{"compound": "Hf2Zr2S7Se", "space_group": "Cm", "method": "r2SCAN+D3(BJ)", "formation energy [eV per atom]": -1.84}
{"compound": "Cs2PbSnGeTe4", "space_group": "Cm", "method": "PBEsol", "formation energy [eV per atom]": -0.54}
{"compound": "ScGaAlP3", "space_group": "C222", "method": "HSE06", "formation energy [eV per atom]": -0.72}
{"compound": "Rb2PBr5", "space_group": "I4mm", "method": "r²SCAN", "formation energy [eV per atom]": -1.30}
{"compound": "V8Al", "space_group": "I4/mmm", "method": "MACE-MPA-0 (machine-learned potential)", "formation energy [eV per atom]": -0.06}
{"compound": "VNi2Zn", "space_group": "P4/mmm", "method": "r²SCAN", "formation energy [eV per atom]": -0.22}
{"compound": "Rh6Zn5B", "space_group": "Immm", "method": "vdW-DF2", "remark": "doubtful: it includes the strain energy of another functional's geometry", "formation energy [eV per atom]": -0.13}
{"compound": "Ga4NPAs2", "space_group": "I-42m", "method": "rSCAN", "remark": "doubtful: it includes the strain energy of another functional's geometry", "formation energy [eV per atom]": -0.38}
{"compound": "Hf2STe3", "space_group": "C2/m", "system": "sheet, 1 layer", "method": "r2SCAN+SOC", "remark": "doubtful: it includes the strain energy of another functional's geometry", "formation energy [eV per atom]": -1.17}
{"compound": "Cs2KRbSe6", "space_group": "Cm", "method": "PBEsol", "formation energy [eV per atom]": -0.81}
{"compound": "Ag2SnTe3", "space_group": "Cmc21", "method": "r2SCAN+SOC", "remark": "doubtful: it includes the strain energy of another functional's geometry", "formation energy [eV per atom]": -0.15}
{"compound": "InAl3N2P2", "space_group": "P3m1", "method": "PBEsol", "formation energy [eV per atom]": -0.42}